{"formula": "amorphous In-Ga-Zn-O (In:Ga:Zn = 4:1:1)", "case": "In atom (bonded to 5 O and 1 H; to 6 O without the defect; 1.90 Å from the defect) at an O vacancy holding one H (charge +1; as H on metal; the missing O was bonded to 2 In and 1 Ga; nearest metals In at 2.0 Å, In at 2.2 Å, Ga at 2.9 Å, In at 3.3 Å and In at 3.9 Å)", "xc": "LAK on r2SCAN geometries", "remark": "such values missed their lab check, which had only other elements; a learned potential made the glass; includes a lasting rearrangement of the glass", "¹¹⁵In quadrupolar coupling constant C_Q [MHz]": -159}
{"formula": "amorphous InGaZnO4 of low density (4.75 g/cm³)", "case": "In atom (bonded to 5 O; 3.84 Å from the defect) at an O vacancy (charge 0; the missing O was bonded to 2 In and 1 Ga; nearest metals Ga at 1.9 Å, In at 1.9 Å, In at 2.4 Å, Zn at 3.3 Å and Zn at 3.4 Å)", "xc": "DFT (r2SCAN)", "remark": "such values missed their lab check, which had only other elements; a learned potential made the glass; the structure isn't a minimum in HSE06; the sign means little, as η is near 1", "¹¹⁵In quadrupolar coupling constant C_Q [MHz]": 255, "EFG asymmetry parameter η": 0.92}